First-principles data

Task: estimate the DFT-r2SCAN result for the Ir5Rh4Co(101) surface in No. 123 (10.6 Å thick).
Answer: electronic DOS in a window of about ±0.2 eV centered on the Fermi energy 1.163 states/eV per atom, spin polarization near the Fermi level 0.32 % and maximum site-projected spin moment 2.088 μB

Q: What does SOGGA give for the TaCo3(0001) surface in No. 194 (8.2 Å thick)?
A: The electronic DOS in a window of about ±0.2 eV centered on the Fermi energy is 0.891 states/eV per atom, the spin polarization near the Fermi level is -74.77 % and the maximum site-projected spin moment is 1.084 μB.

Q: What does DFT-HSE06 give for the Ir2CoAl(11-20) surface in No. 156 (4.1 Å thick)?
A: The electronic DOS in a window of about ±0.2 eV centered on the Fermi energy is 0.373 states/eV per atom, the spin polarization near the Fermi level is 32.30 % and the maximum site-projected spin moment is 2.143 μB.

Q: What does DFT-r2SCAN give for RuCo4Al5 in No. 123?
A: The electronic DOS in a window of about ±0.2 eV centered on the Fermi energy is 0.302 states/eV per atom.

Q: What does WC give for a slab cut parallel to the (110) plane of SrLa2 (roughly 8 Å in thickness, outermost Sr sites occupied by Ba)?
A: The electronic DOS in a window of about ±0.2 eV centered on the Fermi energy is 1.611 states/eV per atom.

Q: What does DFT-HSE06 give for the MgZrPdCu(110) surface in No. 216 (11.3 Å thick) (remark: doubtful)?
A: The electronic DOS in a window of about ±0.2 eV centered on the Fermi energy is 0.598 states/eV per atom.

Q: What does r2SCAN+SOC give for the Hf4ZnGa(101) surface in No. 124 (8.1 Å thick)?
A: The electronic DOS in a window of about ±0.2 eV centered on the Fermi energy is 0.986 states/eV per atom.

Task: estimate the DFT-HSE06 result for PtZnIn in F-43m.
Answer: electronic DOS in a window of about ±0.2 eV centered on the Fermi energy 0.345 states/eV per atom and mean Fermi speed 11.99 10⁵ m/s

Q: What does DFT-PBEsol give for a slab cut parallel to the (110) plane of LaPt (roughly 13 Å in thickness, outermost La sites occupied by Sc)?
A: The electronic DOS in a window of about ±0.2 eV centered on the Fermi energy is 0.575 states/eV per atom.

Q: What does DFT (LDA) give for a slab cut parallel to the (100) plane of LuZnSn2 (roughly 8 Å in thickness, outermost Lu sites occupied by Y)?
A: The electronic DOS in a window of about ±0.2 eV centered on the Fermi energy is 0.612 states/eV per atom.

Task: estimate the DFT-PBEsol result for the Ta2MoPd(110) surface in No. 123 (4.6 Å thick).
Answer: electronic DOS in a window of about ±0.2 eV centered on the Fermi energy 0.956 states/eV per atom

Task: estimate the DFT-PBEsol result for AuCuIn4 in No. 123.
Answer: electronic DOS in a window of about ±0.2 eV centered on the Fermi energy 0.337 states/eV per atom, shear modulus (VRH average) 27.72 GPa, aggregate Young's modulus Y (VRH) 73.44 GPa, elastic constant C11 105.4 GPa, elastic constant C12 54.43 GPa and elastic constant C13 52.13 GPa

Q: What does DFT-HSE06 give for the (010) surface of WCo5Pt6 in Cmmm (11.3 Å film)?
A: The electronic DOS in a window of about ±0.2 eV centered on the Fermi energy is 0.459 states/eV per atom, the spin polarization near the Fermi level is 2.95 % and the maximum site-projected spin moment is 2.424 μB.

Task: estimate the DFT-r2SCAN result for the CoPt5(110) surface in No. 123 (7.7 Å thick).
Answer: electronic DOS in a window of about ±0.2 eV centered on the Fermi energy 1.043 states/eV per atom, spin polarization near the Fermi level -14.45 % and maximum site-projected spin moment 2.284 μB

Task: estimate the DFT-r2SCAN result for the (10-10) surface of Mg3Y3Rh2Zn in P-62m (12.8 Å film) (remark: doubtful).
Answer: electronic DOS in a window of about ±0.2 eV centered on the Fermi energy 0.747 states/eV per atom

Q: What does DFT-HSE06 give for the PdAgZn2(110) surface in No. 123 (4.0 Å thick) (remark: doubtful)?
A: The electronic DOS in a window of about ±0.2 eV centered on the Fermi energy is 0.302 states/eV per atom.